DFT results

SevenNet-0 (machine-learned potential) gives Ni₂Au₃Ca (P6/mmm, #191) a bulk modulus B of 132 GPa.
DFT-HSE06 gives paraelectric lithium metatantalate (+2.25% shear deformation between [0001] and [11̄00]) an average nearest-neighbor distance ⟨dNN⟩ of 1.967 Å, a minimum distance from O to its nearest neighbors of 1.964 Å and a first-shell O bond distance (max.) of 1.990 Å.
r2SCAN-L predicts that Co₄FeTi (F4̄3m, #216) (remark: doubtful) has a density of states within about 0.2 eV of the Fermi energy of 1.040 states/eV per atom, a near-EF spin polarization of -66.70 % and a largest local magnetic moment (spin contribution) of 2.861 μB.
SCAN predicts that Sn₂LaNaO₆ (P4/mmm, #123) has a conduction-band effective mass of 0.24 mₑ.
DFT-PBEsol gives AlGa₂B₂N₅ (R3m, #160) (external pressure of 9 GPa) an atomic volume of 8.7 Å3/atom.
mBEEF gives Al₃InSb₂As₂ (R3m, #160) (-1.5% (0001) biaxial strain) an atomic volume of 26.7 Å3/atom.
r2SCAN+D3(BJ) predicts that PtBr2I2 (Cmmm) has a unit cell dimension a of 8.310 Å, a lattice constant b of 9.100 Å, a unit-cell edge length c of 3.971 Å, a mass per unit volume of 6.732 g/cm3 and an average nearest-neighbor distance ⟨dNN⟩ of 2.570 Å.
PBE+U gives Ir₂EuSiGe (P4/nmm, #129) a ΔHf of -0.73 eV per atom.
HSE06+D3 predicts that C₄H₄FN₃O (P2₁/c, #14) has a minimum distance from C to its nearest neighbors of 1.080 Å and a first-shell C bond distance (max.) of 1.420 Å.
mTASK gives W3MoO12 (I4mm) (at 9 GPa) (remark: doubtful) a hole effective mass mh* harmonically averaged over directions of 1.497 mₑ.
PET-MAD-S 1.6+D3(BJ) (machine-learned potential) predicts that PbH₃F₂NOS (P1̄, #2) (external pressure of 0.5 GPa) has an atomic volume of 13.7 Å3/atom.
DFT-HSE06 predicts that Ir₂FeMo (P4/mmm, #123) (uniaxially strained by +2.4% along [001], zero transverse strain) has a density of states within about 0.2 eV of the Fermi energy of 0.412 states/eV per atom, an avg. Fermi velocity vF of 5.094 10⁵ m/s, a strain energy Es of 13.67 meV atom⁻¹ and a tension-positive uniaxial stress of 13.51 GPa.